DFT results

[r²SCAN] nitrogen vacancy near the Si3N4/GaN(1-100) interface, 4.4 Å into the GaN from interface 2, at a site bonded to 4 Ga (remark: one site in one model; shallow levels aren't counted): charge state with minimum formation energy at the GaN VBM = 1 e, stable charge state for the Fermi level at the GaN conduction band minimum = 0.00 e
[r²SCAN] interstitial O near the interface of Al2O3 on GaN(0001), 3.8 Å into the amorphous Al2O3 from interface 1, the Ga face, (0001), of GaN against Al2O3, bonded to 2 Al + 1 O at charge 0, bonded to 3 Al at charge -2 (remark: one site in one model; shallow levels aren't counted): charge state with minimum formation energy at the GaN VBM = 0.00 e, stable charge state for the Fermi level at the GaN conduction band minimum = -2 e